## W3MoCr2 (space group P4/mmm), (110) surface, 6.5 Å film
r2SCAN+rVV10 results
average DOS within approximately ±0.2 eV of the Fermi level: 0.858 states/eV per atom

## KPb2C2O6F (space group P63/mmc), sheet, 2 layers
rVV10 results
cleavage energy E_cl: 0.67 J m-2